First-principles data

revPBE run on tetragonal Ta₂NbRu₃ in P4/mmm, +2.25% [100]/[001] shear strain finished: average DOS within approximately ±0.2 eV of the Fermi level = 0.744 states/eV per atom
DFT-LDA run on cubic K₂TaPO₆ in Fm3̄m finished: theoretical lowest direct band-gap energy E_dir = 2.845 eV
DFT (PBEsol) run on ZrSSe, 2D form (remark: doubtful) finished: ionization energy = 6.46 eV
WC run on CrB-type CaSi in Cmcm finished: average DOS within approximately ±0.2 eV of the Fermi level = 0.465 states/eV per atom, unscreened plasma energy averaged over polarisation directions = 3.084 eV, ρ × λ (directional average) = 23.77 10⁻¹⁶ Ω m²
DFT (PBEsol) run on Cu2FeSnS4 in I-42m finished: average DOS within approximately ±0.2 eV of the Fermi level = 0.384 states/eV per atom, spin polarization near the Fermi level = -63.83 %, maximum spin magnetic moment on a single atom = 3.013 Bohr magnetons
AM05 run on NiSi2 in Fm-3m, +3% biaxial strain in the (001) plane, other dimensions held finished: average DOS within approximately ±0.2 eV of the Fermi level = 0.310 states/eV per atom, average v_F = 6.837 10⁵ m/s, strain energy per atom = 23.28 meV per atom, average in-plane normal stress (+ tensile, − compressive) = 8.791 GPa
BLYP run on monoclinic Li₂AgH₃ in C2/m finished: hole effective mass (harmonic mean over directions) = 0.224 mₑ
TPSS run on MgSn2TeO6 in Fm-3m finished: hole effective mass (harmonic mean over directions) = 0.544 mₑ
RPBE run on orthorhombic NbZr₃N₄ in Cmmm, +2.25% [001]/[100] shear strain finished: average DOS within approximately ±0.2 eV of the Fermi level = 0.395 states/eV per atom
DFT (PBE) run on monoclinic Pb₂TeO₅ in C2/c finished: theoretical lowest direct band-gap energy E_dir = 2.169 eV
rigid-ion Morse (force field) run on hexagonal Mg₂ZnO₃ in P6̄m2, under biaxial strain of +0.5% in the (0001) plane finished: volume per atom = 11.2 Å³/atom
SevenNet-0 (machine-learned potential) run on orthorhombic Mn₂NiZnAl₄ in Pmmm, (001)-plane biaxial strain: -4.5%, cell clamped out of plane finished: strain energy per atom = 53.69 meV per atom, average in-plane normal stress (+ tensile, − compressive) = -14.83 GPa
DFT (PBEsol) run on tetragonal In₂AlAs₃ in I4̄m2 finished: bulk modulus B = 61 GPa
WC run on trigonal Cu₂AuCl₃ in P3̄m1 (remark: doubtful) finished: average DOS within approximately ±0.2 eV of the Fermi level = 0.202 states/eV per atom
DFT (PBE) run on tetragonal Ba₂NbTaO₆ in P4/mmm finished: ΔH_f = -2.90 eV atom⁻¹
DFT (PBE) run on SbNbSe₄, 2D form, biaxially strained in plane by +0.75% finished: avg. NN distance r_NN = 2.642 angstrom, out-of-plane distance between the outermost atoms = 3.110 angstrom, smallest first-neighbour distance of niobium = 2.588 angstrom, longest Nb–X distance (X = first-shell neighbor) = 2.645 angstrom